Compound & Symmetry & Theory & Volume [Å³/atom] \\
\hline
In3P2As & P3m1, trigonal & DFT (r2SCAN) & 27 \\